{"formula": "La2Ni4Ge3Sb", "sg": "P-4m2", "xc": "DFT-r2SCAN", "mean ε2 over 800–2500 nm (interband only, no Drude term)": 27}
{"formula": "Y3Ga8", "sg": "C2/m", "xc": "DFT-r2SCAN", "mean ε2 over 800–2500 nm (interband only, no Drude term)": 26}
{"formula": "BaSrSn3", "sg": "Cmcm", "xc": "DFT-r2SCAN", "mean ε2 over 800–2500 nm (interband only, no Drude term)": 19}
{"formula": "Ti2NiCu", "sg": "P4/mmm", "xc": "DFT-r2SCAN", "mean ε2 over 800–2500 nm (interband only, no Drude term)": 38}
{"formula": "CoRh3Ga2", "sg": "P4/mmm", "xc": "DFT-r2SCAN", "mean ε2 over 800–2500 nm (interband only, no Drude term)": 26}
{"formula": "La4CSb2", "sg": "I4/mmm", "xc": "r2SCAN+rVV10", "mean ε2 over 800–2500 nm (interband only, no Drude term)": 13}
{"formula": "Ca5Sn3", "sg": "P6_3/mcm", "xc": "DFT-r2SCAN", "mean ε2 over 800–2500 nm (interband only, no Drude term)": 12}
{"formula": "LaZn2P2", "sg": "P-3m1", "xc": "DFT-r2SCAN", "mean ε2 over 800–2500 nm (interband only, no Drude term)": 6.8}